Calculated properties

r2SCAN + SOC gives Li2(BH4)(NH2) (space group R-3) a valence-band spin splitting Δv of 0.00 meV, a VB spin-splitting coefficient α of 0.00 eV Å, a spin splitting of the conduction band of 0.00 meV and a linear spin-splitting coefficient of the conduction band of 0.00 eV Å.
DFT (r2SCAN) gives Nb12PtAl3 (space group Pmmm) an electron occupation of the 4d subshell per niobium atom of 4.3, a DOS-weighted average of E − EF over occupied Nb 4d states of -1.96 eV, an electron occupation of the 5d subshell per platinum atom of 8.7, a DOS-weighted average of E − EF over occupied Pt 5d states of -4.52 eV, an electron occupation of the 3p subshell per aluminum atom of 2.2 and a DOS-weighted average of E − EF over occupied Al 3p states of -2.55 eV.
r2SCAN+rVV10 gives Ca₄Se₃S (space group P4/mmm) a density of states effective mass for electrons of 0.95 m_0, a Nc at 300 K of 2.3e+19 cm^-3, a spacing of the two lowest CBs of 0.00 eV, an effective mass of holes of 0.75 m_0, a density-of-states mass md* for holes of 1.2 m_0 and a valence-band effective DOS at 300 K of 3.5e+19 cm^-3.
r2SCAN + SOC predicts that Fe₇Co intermetallic (space group Pmmm) has a Co orbital magnetic moment (spin quantization axis along a) of 0.064 μB and an orbital moment of Co for c-axis magnetisation of 0.062 μB.
DFT (r2SCAN) gives Li6Ir2Ga (space group R-3m) an ε″ (interband, 0.5 eV) of 15, an ε″ (interband, 0.75 eV) of 12, an ε″ (interband, 1 eV) of 15, an ε″ (interband, 1.25 eV) of 23, an ε″ (interband, 1.5 eV) of 21 and an ε″ (interband, 2 eV) of 16.
r2SCAN+rVV10 predicts that RbK₂SbBr₈ (space group P1̄) has a shortest Sb–Br distance of 2.60 Å, a smallest bromine–bromine separation d_min of 3.11 Å, a shortest K–Br distance of 3.15 Å and a shortest Rb–Br distance of 3.49 Å.
DFT (r2SCAN) gives Y₃Pt₃Al₈ intermetallic (space group C2/m) a formation enthalpy of -0.92 eV/atom.
DFT (r2SCAN) predicts that the thallium copper sulfide TlCu₃S₃ (space group Pm3̄n) has an unscreened Drude plasma energy of 2.67 eV, a lowest-energy plasmon of 13.82 eV, a solar absorptance of an opaque sample of 64 %, a luminous transmittance T_lum for a 10 nm thin film of 80 % and an average imaginary part of the interband relative permittivity (800–2500 nm) of 13.